DFT results

r2SCAN+rVV10 with HSE06 band edges run on Dy2O3(110) contacted by Cr(100) (remark: this method failed a lab check: a barrier's change between two metals on one substrate; 4f levels left out) finished: n-type SBH = 0.98 eV, p-type SBH = 4.51 eV
r2SCAN+rVV10 with HSE06 band edges run on cubic HfO2(110) contacted by Nb3Al2C(110) (remark: this method failed a lab check: a barrier's change between two metals on one substrate) finished: n-type SBH = 1.22 eV, p-type SBH = 4.21 eV
r2SCAN+rVV10 with HSE06 band edges run on SnSe2(0001) contacted by CoSi2(111) (remark: this method failed a lab check: a barrier's change between two metals on one substrate) finished: n-type SBH = 0.19 eV, p-type SBH = 1.08 eV
r2SCAN+rVV10 with HSE06 band edges run on RbLaS2(0001) contacted by Sb2Te(0001) (remark: this method failed a lab check: a barrier's change between two metals on one substrate) finished: n-type SBH = 3.07 eV, p-type SBH = 0.36 eV
r2SCAN with hybrid band edges run on amorphous GeMgO3–GaN interface (remark: a learned potential made the glass; this method failed a lab check: barrier for electrons) finished: conduction-band offset ΔEc (barrier for electrons) = 1.316 eV
r2SCAN+rVV10 with HSE06 band edges run on BeO(10-10) contacted by CoPt(101) (remark: this method failed a lab check: a barrier's change between two metals on one substrate) finished: n-type SBH = 5.33 eV, p-type SBH = 4.27 eV
r2SCAN+rVV10 with HSE06 band edges run on monolayer WS2 on Nb2CS2 (remark: this method failed a lab check: a barrier's change between two contacts, against spectra) finished: n-type SBH = 1.739 eV, p-type SBH = 0.327 eV
r2SCAN with hybrid band edges run on amorphous Mg0.8Hf0.2O0.87N0.22–Ge interface (remark: a learned potential made the glass; this method failed its lab check) finished: conduction-band offset ΔEc (barrier for electrons) = 1.945 eV, valence-band offset ΔEv (barrier for holes) = 1.674 eV
r2SCAN+rVV10 with HSE06 band edges run on film of Nb(110) on monoclinic tungsten trioxide-type WO3(001) finished: n-type SBH = 0.17 eV
r2SCAN with HSE06 band edges run on PtZn on β-Ga2O3(010) (remark: this method failed its lab check) finished: n-type SBH = 0.46 eV, p-type SBH = 3.72 eV
r2SCAN+rVV10 with HSE06 band edges run on NdGaO3(001) contacted by Al(110) (remark: this method failed a lab check: a barrier's change between two metals on one substrate; 4f levels left out) finished: n-type SBH = 2.03 eV, p-type SBH = 3.64 eV
r2SCAN+rVV10 with HSE06 band edges run on Pm-3n Nb3Sn(110) on Pnnm PtO2(010) (remark: this method failed a lab check: a barrier's change between two metals on one substrate) finished: n-type SBH = 0.52 eV, p-type SBH = 1.59 eV
r2SCAN with HSE06 band edges run on Ti2Pd on 6H-SiC(000-1) (remark: this method failed its lab check) finished: n-type SBH = 0.60 eV, p-type SBH = 2.31 eV
r2SCAN run on Sc in place of Ni at the interface of NiSi2(110) on Si(110), 1.59×10¹⁴ per cm² (remark: another sort of site lies lower; a lone dopant may differ; an idealized interface; this method failed its lab check) finished: Schottky barrier height for electrons = 0.17 eV, Schottky barrier height for holes = 0.61 eV
r2SCAN with HSE06 band edges run on In/4H-SiC(000-1) (remark: this method failed its lab check) finished: n-type SBH = 2.57 eV, p-type SBH = 0.57 eV [experimental value: In on SiC (6H): Schottky barrier for electrons = 0.84 eV (300 K, n-type, I-V)]
r2SCAN with HSE06 band edges run on NiAl/In2AsP(001) (remark: this method failed a lab check: a barrier's change between two contacts on one III–V crystal; this method failed a lab check: a barrier's change between two nitrides or other such compounds on Si or Ge) finished: n-type SBH = -0.08 eV, p-type SBH = 0.83 eV
r2SCAN with HSE06 band edges run on MgAg on InP(110) (remark: this method failed its lab check) finished: n-type SBH = 0.20 eV, p-type SBH = 1.14 eV
r2SCAN+rVV10 with HSE06 band edges run on film of Ni(001) on scheelite-type PbWO4(001) finished: n-type SBH = 1.52 eV
r2SCAN with HSE06 band edges run on Mo2C/SiGe(001) (remark: this method failed its lab check) finished: n-type SBH = 0.66 eV, p-type SBH = 0.37 eV
r2SCAN+rVV10 with HSE06 band edges run on CuGaSe2(101) contacted by CoSi2(111) (remark: this method failed a lab check: a barrier's change between two metals on one substrate) finished: n-type SBH = 0.54 eV, p-type SBH = 0.82 eV
r2SCAN with HSE06 band edges run on PdCu/GaAs(110) (remark: this method failed its lab check) finished: n-type SBH = 0.57 eV, p-type SBH = 0.66 eV
r2SCAN+rVV10 with HSE06 band edges run on CeO2(110) contacted by IrO2(100) (remark: this method failed a lab check: a barrier's change between two metals on one substrate) finished: n-type SBH = 1.13 eV, p-type SBH = 2.35 eV
r2SCAN with HSE06 band edges run on HfNi2Si2 on Ge(111) (remark: this method failed its lab check) finished: n-type SBH = 0.64 eV, p-type SBH = 0.01 eV
r2SCAN+rVV10 with HSE06 band edges run on film of Nb(110) on TiO2-terminated cubic perovskite-type SrTiO3(001) finished: n-type SBH = 0.09 eV